Computed values

| formula | case | functional | max. antiparallel local moment (PAW sphere, absolute value) [Bohr magnetons] | largest on-site moment in the PAW sphere, magnitude [Bohr magnetons] |
|---|---|---|---|---|
| one H atom on free-standing monolayer 1H-MoS2 with one S vacancy in the upper face | where it lands from below | r2SCAN+rVV10 | 0.19 | 0.53 |